Simulation summary

PBEsol+DMFT gives Pt substituting for Fe in FeNi6Ge [P4/mmm] (1 in 4) a max. long-lived d moment (PM state) of 2.648 Bohr magnetons and a largest equal-time local magnetic moment of any d shell of 2.838 Bohr magnetons.
MS2 gives In₄SiCS₂ [I4̄2m, #121] (remark: doubtful: it includes the strain energy of another functional's geometry) an enthalpy of mixing ΔH_mix from the P4̄m2 end members In₂CS and In₂SiS of -2.581 meV atom⁻¹.
GGA-PBEsol gives alpha-Sr₂VO₄ [I4/mmm, #139] a density of electronic states g(E) within roughly 0.4 eV on either side of the Fermi level of 0.295 states/eV per atom, a spin polarisation in the vicinity of the Fermi level of 70.39 % and a largest single-site spin moment (m_max) of 0.595 Bohr magnetons.
HSE predicts that LaNiAu₂(001) surface [Cmcm, #63] (7.5 Å slab) has a workfunction of 4.0 eV.